transition-state theory on r2SCAN+rVV10 predicts that the reaction AsH2C(CH3)3(g) → AsHC(CH3)3* + H* (dissociative adsorption) at the two atoms of one dimer (bare Si and bare Si) on otherwise chlorine-terminated Si(001)-2×1 surface (slab area 2.36 nm² per cell) (remark: this method missed its lab check on barriers) has a common logarithm of the rate coefficient in s⁻¹ for reaction from the adsorbed state at T = 400 °C of 8.4, a common logarithm of the rate coefficient in s⁻¹ for reaction from the adsorbed state at T = 600 °C of 9.5, a common logarithm of the rate coefficient in s⁻¹ for reaction from the adsorbed state at T = 800 °C of 10.2 and a common logarithm of the rate coefficient in s⁻¹ for reaction from the adsorbed state at T = 1000 °C of 10.6.
transition-state theory on HSE06-D3(BJ)//r2SCAN+rVV10 with a ωB97M-V cluster correction gives the etch step (*O)3Si(CH3) + HF(g) + H2O(g) → (*O)3SiF + CH4(g) + H2O(g) (HF replacing CH3, with H2O as the proton's relay) on a-SiO2 surface at a coverage of 4.1 Si-CH3 nm⁻² (scission of the 1.84 Å bond at the Si with starting bonds Si-O 1.61, 1.64, 1.66 Å and Si-C 1.84 Å, in-plane cell area 1.45 nm²) (remark: r2SCAN+rVV10 missed its lab check on barriers; a lower path may exist; may include the release of crowding strain; one patch of a glass that a learned potential made; one site of one small amorphous model) a common logarithm of the rate coefficient in s⁻¹ for crossing the barrier from the adsorbed state at 25 °C of -30.2, a common logarithm of the rate coefficient in s⁻¹ for crossing the barrier from the adsorbed state at 250 °C of -12.3 and a common logarithm of the rate coefficient in s⁻¹ for crossing the barrier from the adsorbed state at 600 °C of -2.8.
transition-state theory on RPBE//r2SCAN+rVV10 gives the reaction PH3(g) → PH2* + H* (dissociative adsorption) at the two atoms of one dimer (bare Ge and bare Ge) on clean Si(001)-(2×1) whose top two atomic layers are Ge (periodic surface cell, 2.36 nm²) (remark: r2SCAN+rVV10 missed its lab check on barriers) a log10 of the rate coefficient in s⁻¹ for crossing the barrier out of the adsorbed state at 800 °C of 8.3.